HSE06 predicts that a complex of an Ag atom occupying a Zn lattice site and the Zn vacancy in zincite (zinc monoxide) (charge -2, spin 1/2, about Cs symmetry, nucleus: Zn with 4 O at 1.89 to 2.00 Å, 2.96 Å from the atom with the most spin, mean of 2 alike) (remark: the isotropic part lacks core polarization) has a principal ⁶⁷Zn hyperfine value (smallest in size) of -2.70 MHz, a principal ⁶⁷Zn hyperfine value (middle in size) of -3.55 MHz and a principal ⁶⁷Zn hyperfine value (largest in size) of -4.29 MHz.
PBEsol on r2SCAN+rVV10 geometries gives a shorted capacitor of polar (Pca21) ZrO2 (001) between Mo(110) electrodes (8 cation planes thick, bcc Mo strained to fit the film, abrupt single-domain model, polarization counted from cubic fluorite, with 1/2 O removed for each outermost cation at its top interface) (remark: not checked against measurements) a difference between the polarities in the two interfaces' mean electron barrier (polarized up minus down) of -0.14 eV and an energy difference between the polarities (polarized up minus down) of 0.07 J/m².
LAK on r2SCAN geometries gives an In atom (neighbours O at 2.10, 2.11, 2.23 and 2.51 Å; H at 1.79 Å; nearest metal In at 3.30 Å; 1.79 Å from the defect) at interstitial H (charge -1; as H on metal; nearest metals In at 1.8 Å, Ga at 2.3 Å, In at 2.9 Å, In at 2.9 Å and In at 3.7 Å) in amorphous In-Ga-Zn oxide (In:Ga:Zn = 10:1:1) (remark: such values missed their lab check, which had only other elements; a learned potential made the glass; usually not the lowest form at this charge) a quadrupole coupling C_Q of ¹¹⁵In of -342 MHz and a field-gradient asymmetry η of 0.71.
r2SCAN+rVV10 predicts that the etch step (*Si)3SiF + NF3(g) → (*Si)2SiF2 + *Si(NF2) (NF3 breaking the Si-Si back bond) on (111) surface of silicon with one F atop every top-layer Si atom (1.15 nm² supercell) (remark: not checked against measurements; a ligand bridges two atoms, which the equation doesn't show; other bonds change too) has a reaction energy (from the separated reactants to the product) of -0.71 eV.